{"compound": "bare Ru(0001) surface", "system": "reaction HfCl4 → HfCl3* + Cl* at a full inhibitor layer of N,N-dimethylaniline (bound by PhNMe2 → C8H10N* + ½ H2; 1.9 per nm²), less one molecule per cell,, 1.57 nm² cell", "method": "r²SCAN+rVV10", "remark": "not checked against measurements", "reaction energy (from the separated reactants to the adsorbed products) [eV]": -3.25}
{"compound": "direct dissociation of SiC* to adsorbed C and adsorbed Si over Mo(110)", "method": "r²SCAN+rVV10//rev-vdW-DF2", "remark": "not checked against measurements", "reaction energy (each species adsorbed separately) [eV]": -0.41}
{"compound": "the reaction Hdmap* → dmap* + H* on Ni(111)", "system": "Hdmap: 1-dimethylamino-2-propanol, dmap: 1-dimethylamino-2-propoxide", "method": "optB88-vdW//rev-vdW-DF2", "remark": "not checked against measurements", "reaction energy (each species adsorbed separately) [eV]": -0.81}
{"compound": "amorphous SiO2 of ordinary density, built by bond switching", "system": "reaction Si-O + H2O → Si-OH + H-O of one molecule with one Si-O bond, at one 1.6 Å bond picked as typical, with the attacked Si bonded to 4 O, and the leaving O to 2 Si at an angle of 156° to the bond", "method": "r²SCAN+rVV10", "remark": "this method missed its lab check on reaction energies; the glass is a bond-switching model", "reaction energy (from the free gas and the empty glass, negative if favourable) [eV]": 0.36}
{"compound": "reaction MoN* → Mo* + N* on Mo/N-terminated β-Mo2N(001)", "method": "r²SCAN+rVV10//rev-vdW-DF2", "remark": "this method puts whole depositions too far uphill", "reaction energy (each species adsorbed separately) [eV]": 0.42}
{"compound": "detachment of CH2CHCH from surface-bound Rh(CH2CHCH), with both CH2CHCH and Rh staying adsorbed, on Rh(111)", "method": "r²SCAN+rVV10//rev-vdW-DF2", "remark": "this method puts whole depositions too far uphill; the slab's lower magnetic state isn't used", "reaction energy (each species adsorbed separately) [eV]": 0.47}
{"compound": "dissociation of adsorbed BHCl2 into adsorbed BCl2 and H on W(110)", "method": "r²SCAN+rVV10//rev-vdW-DF2", "remark": "not checked against measurements", "reaction energy (each species adsorbed separately) [eV]": 0.00}
{"compound": "amorphous HfO2 with 6.7 OH per 100 Å² of surface", "system": "reaction O-H* + MoCl5 → O-MoCl4* + HCl at a full inhibitor layer of butanethiol (bound by BuSH + OH* → C4H9S* + H2O; 3.3 per nm²), 1.19 nm² cell", "method": "rev-vdW-DF2//r²SCAN+rVV10", "remark": "not checked against measurements; one patch of a glass that a learned potential made", "reaction energy (from the separated reactants to the separated products) [eV]": 0.44}
{"compound": "the reaction Mo((CH3)3CN)2* → Mo(CH3C(CH2)(CH3)N)((CH3)3CN)* + H* on Si-terminated hexagonal MoSi2(10-11)", "method": "RPBE//rev-vdW-DF2", "remark": "this method puts whole depositions too far uphill", "reaction energy (each species adsorbed separately) [eV]": 0.05}
{"compound": "C2H5_ad → C2H4_ad + H_ad on TiSi2(021) (C49 phase, Si termination, axes b > c > a)", "method": "rev-vdW-DF2", "remark": "not checked against measurements", "reaction energy (each species adsorbed separately) [eV]": 0.37}
{"compound": "Zn2SiO4 (amorphous)", "system": "reaction Zn-O + H2O → Zn-OH + H-O of one molecule with one Zn-O bond, lowest found in a search over such bonds", "method": "rev-vdW-DF2 on r²SCAN+rVV10 geometries", "remark": "the same calculation in r2SCAN+rVV10 missed its lab check on reaction energies; a learned potential made the glass; the search is unsure in glasses with a metal; includes a settling of the glass itself", "reaction energy (from the free gas and the empty glass, negative if favourable) [eV]": -1.25}
{"compound": "Al(CH3)2Cl(a) → Al(CH3)2(a) + Cl(a) on RhAl(110)-Al/Rh", "method": "r²SCAN+rVV10//rev-vdW-DF2", "remark": "this method puts whole depositions too far uphill", "reaction energy (each species adsorbed separately) [eV]": -0.01}
{"compound": "hydrogen atom transfer from adsorbed 1,3-cyclohexadiene to the Ir(111) surface to leave the adsorbed CH2CHCHCHCHCH ring", "system": "chd: 1,3-cyclohexadiene", "method": "r²SCAN+rVV10//rev-vdW-DF2", "remark": "not checked against measurements", "reaction energy (each species adsorbed separately) [eV]": -0.60}
{"compound": "reaction Ir(C2H4)2(Cp)* → Ir(cyclo[CCHCHCHCH])(C2H4)2* + H* on Si-terminated IrSi(011) (axes b < a < c)", "method": "r²SCAN+rVV10//rev-vdW-DF2", "remark": "this method puts whole depositions too far uphill; an adsorbed state has a lower form, perhaps behind a barrier", "reaction energy (each species adsorbed separately) [eV]": -1.77}
{"compound": "hydroxylated m-ZrO2(-111) surface (4.5 bridging OH/nm²)", "system": "reaction O-H* + MoCl5 → O-MoCl4* + HCl at a full inhibitor layer of aniline (bound by aniline + OH* → C6H6N* + H2O; 2.3 per nm²), less one molecule per cell,, 1.33 nm² cell", "method": "rev-vdW-DF2//r²SCAN+rVV10", "remark": "not checked against measurements", "reaction energy (from the separated reactants to the adsorbed products) [eV]": -2.50, "reaction energy (from the separated reactants to the separated products) [eV]": -2.00}
{"compound": "the reaction CH2C* → CH2* + C* on Si-terminated NbSi2(10-12)", "method": "optB88-vdW//rev-vdW-DF2", "remark": "not checked against measurements", "reaction energy (each species adsorbed separately) [eV]": 0.36}